r2SCAN+rVV10 run on C10H6CuN6O8 [P-1] finished: average Bader volume per Cu atom = 9.2 Å^3, average Bader volume per C atom = 8.4 Å^3, average Bader volume per O atom = 15.5 Å^3, average Bader volume per N atom = 10.5 Å^3, average Bader volume per H atom = 5.4 Å^3